{"formula": "Nb₄MoSi₃", "sg": "#15", "case": "neutral niobium-on-molybdenum antisite defect, calculated in a cell of 32 atoms", "xc": "HSE03", "electronic density of states near the Fermi level (within about 0.4 eV) [states/eV per atom]": 0.479}